Simulation summary

formula & space group & system & functional & result \\
\hline
tetragonal EuAg$_2$Ga$_2$ & I4/mmm & - & PBEsol & mass density 8.382 g/cc; average nearest-neighbor distance 2.692 angstrom; length of lattice vector a 4.327 angstrom; lattice parameter c 10.73 angstrom; average distance from the Eu site to its 16 nearest neighbors 3.374 angstrom \\
rhombohedral Ca$_2$Ni$_6$SnC & R-3m & -2.4% biaxial strain in the (0001) plane & SevenNet-0 (machine-learned potential) & ΔE vs. the undeformed cell 7.195 meV atom⁻¹; average in-plane normal stress (+ tensile, − compressive) -3.195 GPa \\
tetragonal NiSiP$_2$ & P-4m2 & +0.5% biaxial strain in the (001) plane & r2SCAN & length of lattice vector a 3.489 angstrom; lattice parameter c 5.491 angstrom; mass density 3.695 g/cc; average nearest-neighbor distance 2.206 angstrom; shortest bond length from Ni to its first coordination sphere 2.192 angstrom; maximum first-shell bond length around nickel 2.192 angstrom \\
hexagonal Sc$_3$RuGa$_3$Ge$_2$ & P-62m & - & r2SCAN & E$_{form}$ -0.78 eV per atom \\